First-principles data

When the (0 0 1) Ge$_2$N$_2$Sr$_3$ surface in P2$_1$/m, monoclinic (top layer Sr (out of SrGe), then N, Ge (out of SrGe) and Sr) is calculated with r²SCAN, the tensile surface stress averaged over directions is 0.8 N/m.
When GeI$_2$Y$_2$ in R-3m, rhombohedral is calculated with r2SCAN+rVV10, the layer electron affinity is 4.31 eV, the layer thickness between outermost nuclei is 7.11 Å, the layer strain when freed is 0.0 %, the layer spacing in the crystal is 10.54 Å and the shortest contact between layers is 4.21 Å.